Calculated properties

[rev-vdW-DF2 on r2SCAN+rVV10 geometries] isolated Nb atom on substrate-free single-layer h-BN with a 21.8° misorientation tilt boundary of pentagons and heptagons having homonuclear B-B bonds (remark: not checked against measurements; assumes that the spin changes freely): through-layer migration barrier for an atom landing on the upper face, relative to its landing site = 2.20 eV, through-layer migration barrier for an atom landing on the lower face, relative to its landing site = 2.37 eV
[HSE06+rVV10 on r2SCAN+rVV10 geometries] single palladium adatom on suspended monolayer PtSe2 (1T polytype) without defects (remark: not checked against measurements; may not be converged): permeation barrier across the sheet, referenced to the landing site = 2.60 eV